compound & space group & case & functional & remark & result \\
\hline
amorphous mixed oxide of indium, gallium and zinc in the atomic proportions 5:1:6 & - & O atom (bonded to 1 In, 2 Ga and 1 Zn; 3.96 Å from the defect) at interstitial H (charge -1; as a hydroxyl; nearest metals Zn at 2.3 Å, Zn at 2.4 Å, In at 2.7 Å, In at 2.7 Å and In at 3.1 Å) & r²SCAN & not checked against measurements; a learned potential made the glass; metals trap two of the electrons, and in HSE06 such forms are almost never as stable as charge +1; includes a lasting rearrangement of the glass; without the cell's charged background, about 0.2 eV higher per unit of positive charge; with the core hole its sign may differ & initial-state O 1s binding energy relative to the average for oxygen in the defect-free film 0.84 eV; defect-induced initial-state shift in the O 1s binding energy of the same atom 0.05 eV \\
wurtzite GaN doped with Hf (18.8% of cation sites), charge-compensated by cation vacancies (6.25% of cation sites) & - & zero external stress, random alloy modelled by one Ga36Hf9N48 SQS, no domain walls & r²SCAN & the same calculation in r2SCAN+rVV10 missed its lab check & 31 component of the piezoelectric strain tensor d -2.6 pm/V; 15 component of the piezoelectric strain tensor d -3.3 pm/V \\
YPd & Cmcm & r2SCAN structure, axes a < c < b & r²SCAN + SOC & - & ρλ along the a axis at constant λ 12.2 ×10⁻¹⁶ Ω m²; product of bulk resistivity and electron mean free path for current along b, with constant mean free path 22.8 ×10⁻¹⁶ Ω m²; product of bulk resistivity and electron mean free path for current along c, with constant mean free path 8.91 ×10⁻¹⁶ Ω m²; ρ·λ (constant-MFP model, with ρ taken as 3/Tr σ) 12.6 ×10⁻¹⁶ Ω m² \\
gaseous FeS2 & - & name: iron disulfide & ωB97M-V without VV10//ωB97X-D3(BJ) & not checked against measurements; a ground state's spin is unsure; spin-contaminated & α_iso (static, electronic) 11.1 Å³ \\
cubic Ag & Fm-3m & free-standing 0.44 nm thick (110) film, [001] transport, 3 ML slab, 300 K & RPBE on rescaled r²SCAN geometries & not checked against measurements & width-normalised Sharvin conductance G_Sh/W 5.02 G₀/nm; conductance per unit cross-section in the ballistic limit 0.871 ×10¹⁵ S/m²; area-normalized ballistic conductance relative to bulk 1.06; relative conductivity σ/σ_bulk (constant-τ approximation, same τ for both) 0.899 \\
INT2 for Si–O bond cleavage in Si(OH)3-OSiH3 (SiO2 cluster model) by aqueous H2PO4⁻ & - & 3 further explicit waters, etchant at 1 mol/L, associative path; at this point: adduct & B3LYP-D4/C-PCM & - & d(Si–O) for the bond to the leaving group 1.992 Å \\
N-doped SiGe (F-43m, 2.2×10²⁰ cm⁻³, 0.926% of Si sites substituted) & - & ordered alloy, neutral dopants in a periodic supercell, undoped r2SCAN lattice parameters, without SOC & r²SCAN & not checked against measurements & VBM shift upon doping, with host-core alignment -0.017 eV; unfolded weight at the valence band edge E_v 97 %; percentage contribution of nitrogen to the valence band maximum (VBM) 0.6 %; minority-minus-majority spin splitting of the valence band maximum (VBM) 0.002 eV; conduction-band shift ΔE_c relative to the undoped crystal, aligned at the host cores 0.017 eV; spectral weight P_Km(k) of the conduction band edge state 93 % \\
F-terminated Si(100)-(2×1) (one F per dimer atom) & - & C atom (in C4H10Ga; bonded to 2 H, C and Ga; one of 2 alike) of reacted GaEt3 (split into C4H10FGa (with F from the slab, with no bond to the surface) and C2H5 (on Si)), θ = 0.85 nm⁻² & PBEsol ΔSCF on r²SCAN+rVV10 geometries & not checked against measurements; other products may be lower & core-level C 1s binding-energy shift (relative to C bonded to 2 H, C and Ga in gaseous GaEt3) 0.17 eV \\
aqueous [B(OH)4]⁻ & - & tetrahedral, singlet & ωB97M-V/SMD//B3LYP-D4 with no outer waters & - & WBI of the B–O(hydroxide) bond 0.77 \\
S at the coincidence-site-lattice interface Cu(111)/bcc Ta(110) & - & interfacial solute density of one atom per 0.78 nm², 14:10 surface cells in coincidence at 10.2°, tantalum layer strained by 3.1% and -2.7% & GGA-PBEsol & the same calculation in r2SCAN missed its lab check; an idealized interface, with no sites tried inside the Ta; the conductor would break within itself first & Rice-Wang strengthening energy per solute atom (positive = strengthening, negative = embrittling), solute remaining on the Ta surface -2.59 eV \\
isolated system of one neutral ruthenium atom and one neutral iodine atom & - & unrestricted formalism, lowest electronic state obtained & scalar-relativistic r²SCAN & - & ⟨S^2⟩ at 2.4 Å separation 3.77 \\
wet-etch step in which aqueous F⁻ breaks the Si-H bond on silicon (modeled as the cluster SiH(SiH3)2-H) & - & explicit solvation by 3 further H2O, 1 mol dm⁻³ etchant, by an associative mechanism & LC-ωPBE-D3(BJ)/SMD//B3LYP-D4 & this method missed its lab check & activation free energy at 25 °C (largest rise from the reactants or any earlier minimum) 121.9 kJ/mol; base-10 logarithm of the per-bond Eyring rate in s⁻¹ at 25 °C and an etchant concentration of 1 mol L⁻¹ -8.6 \\
the gas-phase dissociative electron attachment e⁻ + Mg(NH2)(OtBu) → Mg(OtBu)⁻ + NH2 & - & - & r²SCAN-D4//ωB97X-D3(BJ) & not checked against measurements & thermodynamic energy threshold E_thr at 0 K 2.15 eV \\
N occupying the oxygen site in a-InGaZnO4 & - & O site with initial bond lengths O–In = 2.06, 2.21, 2.24 Å and O–Zn = 2.16 Å & HISS & a learned potential made the glass; not checked against measurements, and a related check on crystals missed; one site in one model; includes a lasting rearrangement of the glass & (+/−) transition level below the conduction band 1.73 eV; (+/−) transition level above the valence band 1.72 eV \\
bare Cu(111) surface & - & reaction [C4H9S]* + Ru(EtCp)2 → EtCp* + [C4H9S]Ru(EtCp) (Ru(EtCp)2 = bis(ethylcyclopentadienyl)ruthenium) at a full inhibitor layer of butanethiol (bound by BuSH → C4H9S* + ½ H2; 6.1 per nm²), less one molecule per cell,, A = 1.48 nm², P = 10 Pa & transition-state theory on rev-vdW-DF2//r²SCAN+rVV10 & not checked against measurements; a higher saddle may lie on the way; an inhibitor lifts off the surface, over an unknown barrier; an unconfirmed saddle; includes a rearrangement of the surface; the top may be a constrained point on the way into the layer; with estimated vibrations & log10(r_net / s⁻¹) per site at 150 °C, competing reactions neglected -27.4; log10(r_net / s⁻¹) per site at 250 °C, competing reactions neglected -21.7; log10(r_net / s⁻¹) per site at 350 °C, competing reactions neglected -18.1 \\
surface reaction HI_ads + F_ads → HF_ads + I_ads on Ru(0001) & - & - & harmonic transition-state theory on RPBE//rev-vdW-DF2 & a lower minimum lies just before the saddle & lg(k_f/s⁻¹) at 200 °C, site-normalised, unit coverages 13.0; lg(k_f/s⁻¹) at 300 °C, site-normalised, unit coverages 13.0; lg(k_f/s⁻¹) at 400 °C, site-normalised, unit coverages 12.9 \\
reaction N2H4* → 2 NH2* on Mo(110) precovered with 1.7 PhEt per nm² & - & 1.75 nm² cell, PhEt: ethylbenzene & harmonic transition-state theory on RPBE//rev-vdW-DF2 & the search may have missed a lower arrangement of the layer & log10 of the forward rate constant in s⁻¹ at 200 °C 11.5; log10 of the forward rate constant in s⁻¹ at 300 °C 11.8; log10 of the forward rate constant in s⁻¹ at 400 °C 12.1; base-10 logarithm of the per-site reverse rate constant in s⁻¹ at 300 °C and unit coverages -12.1 \\
Pca2₁ Hf0.5Zr0.5O2 with 3.12% Mg on cation sites, compensated by vacancies on 1.56% of O sites & - & (001) film, 0% biaxial strain, one Zr16Hf15MgO63 SQS & r²SCAN+rVV10 & - & average Bader charge per Mg atom 1.77 e; average Bader charge per Hf atom 2.73 e; average Bader charge per Zr atom 2.69 e; average Bader charge per O atom -1.36 e \\
reaction of adsorbed Ti(C2H5)(CH3)Cl2 with adsorbed H to give adsorbed Ti(CH3)Cl2 and adsorbed C2H6 on Al-terminated γ-TiAl(110) & - & - & rev-vdW-DF2 & this method missed its lab check; a much lower path may exist & activation barrier from reactants adsorbed at infinite separation 1.39 eV \\
AlCl3 + BH3 → AlHCl2 + BH2Cl (gas-phase ligand exchange) & - & - & ωB97X-D3(BJ) & - & reacting Al-Cl bond length in reactant 1 2.07 Å; Mayer bond order (MBO) of the reactive Al–Cl bond in the first reactant 1.27; Hirshfeld charge of Al in the first reactant 0.54 e; r(B-H) for the reacting bond of reactant 2 1.20 Å; MBO(B–H) for the reacting bond in the second reactant 0.98; net atomic charge of B in the second reactant from Hirshfeld analysis 0.18 e \\
amorphous In-Zn oxide (In:Zn = 2:1) & - & O atom (neighbours In at 2.13 Å (which has 6 O), In at 2.18 Å (3 O), In at 2.22 Å (5 O), In at 2.32 Å (5 O); 2.04 Å from the defect) at an O vacancy holding one H (charge -1; as H on metal; the missing O was bonded to 3 In and 1 Zn; nearest metals In at 1.8 Å, In at 2.0 Å, Zn at 2.1 Å, In at 3.2 Å and In at 3.4 Å) & r²SCAN ΔSCF & not checked against measurements; a learned potential made the glass; it may ionize in a larger cell; metals trap two of the electrons, and in HSE06 such forms are almost never as stable as charge +1; includes a lasting rearrangement of the glass; without the cell's charged background, about 0.2 eV higher per unit of positive charge & O 1s binding energy relative to the average for oxygen in the defect-free film -0.26 eV \\
B-Ta2O5 & - & B_i & r²SCAN & - & shortest B–O separation, defect charge +3 1.38 Å; shortest B–O separation, defect charge +2 1.37 Å \\
a regular Al-O bond near the interface of Al2O3 on GaN(0001) & - & 1.6 Å into the amorphous Al2O3 from interface 1, the Ga face, (0001), of GaN against Al2O3, total charge 0, reaction: among the atoms of Al-O + H2, a step that breaks Ga-O, O-Al and H-H and forms Ga-H and O-H & HISS & one path at one site in one model; not checked against measurements & relative energy of the initial state (zero: separated neutral site and H2 gas molecule) 0.86 eV; formation energy of the final state from the neutral site and gas-phase H2 1.23 eV \\
the second intermediate in the aqueous cleavage of the Si-N bond of Si(NHSiH3)3-NH2 (a cluster model of silicon nitride) by H3PO4 with H3O⁺ & - & 3 further explicit waters, etchant at 1 mol/L, its parts already together, associative path; at this point: adduct & B3LYP-D4/C-PCM & - & d(Si–N) for the bond to the leaving group 2.011 Å; length of the new Si-O bond 1.776 Å; angle of the new bond relative to the bond to the leaving group 174 deg \\
reaction TiCpCl3* + SiCl3* → TiCpCl2* + SiCl4* on Si-terminated TiSi(210) (axes b < c < a) & - & - & RPBE//rev-vdW-DF2 & this method puts whole depositions too far uphill & reaction energy with each species adsorbed separately 0.69 eV \\
elementary step AlH2(N(CH3)2)* → AlH2* + N(CH3)2* over the Al/Rh-terminated RhAl(110) slab & - & - & RPBE//rev-vdW-DF2 & this method puts whole depositions too far uphill & reaction energy with each species adsorbed separately 1.15 eV \\
cubic Y2O3 & Ia-3 & Si on O's site & r²SCAN & this charge state isn't settled & shortest Si–O separation, defect charge +3 1.69 Å; displacement of Si from the lattice site in charge state +3 2.43 Å; shortest Si–O separation, defect charge 0 1.82 Å; displacement of Si from the lattice site in charge state 0 1.44 Å; shortest Si–Y separation, defect charge -2 2.53 Å; displacement of Si from the lattice site in charge state -2 0.84 Å \\
Pca2_1 ZrO2 (010) slab in vacuum (6 cation layers) & - & c-axis polarization, substitution of 2 Cl for one O on both sides of the slab (1 per side, cell area 27 Å²) & one-shot HSE06 on r²SCAN+rVV10 orbitals and geometries & this method missed its lab check; the k-mesh can miss a band edge & average bulk-referenced IP of the two surfaces 9.66 eV \\
MoSi2 & I4/mmm & free-standing 1.95 nm thick (001) film, 15 atomic layers, both faces Si-terminated and cut 1.29 Å above the next Mo layer, 300 K, current along [010] & PBEsol + non-self-consistent spin-orbit coupling on rescaled r²SCAN geometries & not checked against measurements & width-normalized ballistic conductance at ΔE_F = -0.2 eV 6.27 G₀/nm; width-normalized ballistic conductance at ΔE_F = -0.1 eV 4.75 G₀/nm; width-normalized ballistic conductance at ΔE_F = +0.1 eV 5.90 G₀/nm; width-normalized ballistic conductance at ΔE_F = +0.2 eV 7.29 G₀/nm \\
gas-phase negative ion formation via e⁻ + ICl3 → ICl2⁻ + Cl & - & - & r²SCAN-D4//ωB97X-D3(BJ) & not checked against measurements & thermodynamic energy threshold E_thr at 0 K -2.69 eV \\
reaction Co(NO)* → Co* + NO* on Co/Si-terminated CoSi(100) precovered with 15.4 Si per nm² & - & in-plane cell area 1.17 nm² & RPBE//rev-vdW-DF2 & this method puts whole depositions too far uphill; the surface itself rearranges; the layer rearranges into a higher form than its reference, and a lower one may exist & reaction energy with each species adsorbed separately -0.58 eV \\
bare MgO(100) & - & etch step CHF3(g) → CHF2 (on 1 Mg and 1 O) + F (on 1 Mg) (CHF3 breaking its C-F bond), 1.41 nm² cell & r²SCAN+rVV10 & - & μ_⊥(products adsorbed) − μ_⊥(initial surface) per cell, positive toward the vacuum -0.78 e Å \\